DFT results

Calculations on the reaction PbOF(g) + e⁻ → PbF⁺(g) + O(g) + 2e⁻ with B2GP-PLYP-D3(BJ)//ωB97X-D3(BJ) (remark: not checked against measurements) yield a thermochemical threshold Eth(0 K) of 10.14 eV.